First-principles data

Within r2SCAN, Sc4Pt2AuZn in R-3m, rhombohedral is found to have a permittivity at 633 nm (ε1) of -4.1 and a permittivity at 633 nm (ε2) of 6.7.
Ta4SeS in P4mm, tetragonal was studied in r²SCAN+rVV10, where its permittivity at 633 nm (ε1) equals -3.7 and its permittivity at 633 nm (ε2) equals 16.
Ti3Ir2Ga3 in P-62m was studied in r2SCAN, where its permittivity at 633 nm (ε1) equals -4.5 and its permittivity at 633 nm (ε2) equals 32.
Within r2SCAN, PdSn in P63/mmc is found to have a permittivity at 633 nm (ε1) of -8.7 and a permittivity at 633 nm (ε2) of 14.
Within r2SCAN, MgVB3 in Cmcm, orthorhombic is found to have a permittivity at 633 nm (ε1) of 0.36 and a permittivity at 633 nm (ε2) of 24.
LaY2Ni4Ga2 in C2/m, monoclinic was studied in r2SCAN, where its permittivity at 633 nm (ε1) equals -3.3 and its permittivity at 633 nm (ε2) equals 18.
Ba2AuAl3 in Fmmm, orthorhombic was studied in r2SCAN, where its permittivity at 633 nm (ε1) equals -4.3 and its permittivity at 633 nm (ε2) equals 5.9.
Nb5Si2P in I4/mcm, tetragonal was studied in r2SCAN, where its permittivity at 633 nm (ε1) equals -0.64 and its permittivity at 633 nm (ε2) equals 19.